Computed values

PBE gives defect chalcopyrite MnGa₂S₄ (AFM, alternating (101) planes) (remark: doubtful: it includes the strain energy of another functional's geometry) an energy relative to the FM-initialized state of -11.30 meV per Mn atom.
TPSS predicts that Nb₂MnB₂ (space group P4/mbm, #127) (NM calculation) (remark: doubtful: it includes the strain energy of another functional's geometry) has an energy relative to the FM-initialized state of 13.51 meV per Mn atom.
r2SCAN predicts that Mn₂As (space group P4/nmm, #129) (NM calculation) (remark: doubtful: it includes the strain energy of another functional's geometry) has an energy relative to the FM-initialized state of 757.0 meV per Mn atom.
AM05 predicts that antiperovskite Mn₃GaC (NM calculation) (remark: doubtful: it includes the strain energy of another functional's geometry) has an energy relative to the FM-initialized state of 117.6 meV per Mn atom.
PBE+U predicts that MnSeO₄ (space group Cmcm, #63) (AFM, alternating (001) planes) (remark: doubtful: it includes the strain energy of another functional's geometry) has an energy relative to the FM-initialized state of 63.16 meV per Mn atom.
PBE gives MgMn₂Se₄ (space group Fd3̄m, #227) (NM calculation) (remark: doubtful: it includes the strain energy of another functional's geometry) an energy relative to the FM-initialized state of 786.0 meV per Mn atom.
PBEsol gives Mn₂GaAlSn₂ (space group P4mm, #99) (NM calculation) (remark: doubtful: it includes the strain energy of another functional's geometry) an energy relative to the FM-initialized state of 211.7 meV per Mn atom.
LAK gives Mn₂Sb (space group P4/nmm, #129) (AFM, alternating (110) planes) (remark: doubtful: it includes the strain energy of another functional's geometry) an energy relative to the FM-initialized state of -9.80 meV per Mn atom.
PBE gives Na₅MnO₅ (space group C2/c, #15) (NM calculation) (remark: doubtful: it includes the strain energy of another functional's geometry) an energy relative to the FM-initialized state of 882.1 meV per Mn atom.
PBE gives KMnH₃ (space group Pm3̄m, #221) (AFM, alternating (111) planes) (remark: doubtful: it includes the strain energy of another functional's geometry) an energy relative to the FM-initialized state of -81.16 meV per Mn atom.
MS2 predicts that ScMn2AlC (space group P4/mmm) (no spin) (remark: doubtful: it includes the strain energy of another functional's geometry) has an energy relative to the FM-initialized state of 202.9 meV per Mn atom.
WC gives CdMnSeTe (space group R3m, #160) (NM calculation) (remark: doubtful: it includes the strain energy of another functional's geometry) an energy relative to the FM-initialized state of 1526 meV per Mn atom.
LDA gives CsMnP (space group P4/nmm) (spins alternating (110) planes) (remark: doubtful: it includes the strain energy of another functional's geometry) an energy relative to the FM-initialized state of 125.1 meV per Mn atom.
PBE+U gives MnO₂ (space group I4/m, #87) (AFM, alternating (001) planes) (remark: doubtful: it includes the strain energy of another functional's geometry) an energy relative to the FM-initialized state of 21.64 meV per Mn atom.
PBEsol+U predicts that calcite-type MnCO₃ (NM calculation) (remark: doubtful: it includes the strain energy of another functional's geometry) has an energy relative to the FM-initialized state of 3756 meV per Mn atom.
SCAN gives BiMn₂SbO₆ (space group R3, #146) (AFM, alternating (0001) planes) (remark: doubtful: it includes the strain energy of another functional's geometry) an energy relative to the FM-initialized state of 68.43 meV per Mn atom.
PW91 gives Mn3Sn (space group P63/mmc) (spins alternating (0001) planes) (remark: doubtful: it includes the strain energy of another functional's geometry) an energy relative to the FM-initialized state of -38.54 meV per Mn atom.
LDA+U predicts that InMnO₃ (space group P6₃/mmc, #194) (NM calculation) (remark: doubtful: it includes the strain energy of another functional's geometry) has an energy relative to the FM-initialized state of 3018 meV per Mn atom.
PBEsol+U predicts that BaMnO3 (space group P63mc) (no spin) (remark: doubtful: it includes the strain energy of another functional's geometry) has an energy relative to the FM-initialized state of 2013 meV per Mn atom.
PBE predicts that Na₂Mn₂PAs (space group P4mm, #99) (NM calculation) (remark: doubtful: it includes the strain energy of another functional's geometry) has an energy relative to the FM-initialized state of 187.7 meV per Mn atom.
WC+U gives MnSbS2Br (space group C2/m) (spins alternating (001) planes) (remark: doubtful: it includes the strain energy of another functional's geometry) an energy relative to the FM-initialized state of 5.24 meV per Mn atom.
r2SCAN gives ScMn₆Sn₆ (space group P6/mmm, #191) (AFM, alternating (0001) planes) (remark: doubtful: it includes the strain energy of another functional's geometry) an energy relative to the FM-initialized state of 14.49 meV per Mn atom.
r2SCAN predicts that Mn₅Ga₃Al₂ (space group C2/m, #12) (NM calculation) (remark: doubtful: it includes the strain energy of another functional's geometry) has an energy relative to the FM-initialized state of 1078 meV per Mn atom.
r2SCAN gives MgMnZnN₃ (space group Cc, #9) (NM calculation) (remark: doubtful: it includes the strain energy of another functional's geometry) an energy relative to the FM-initialized state of 660.4 meV per Mn atom.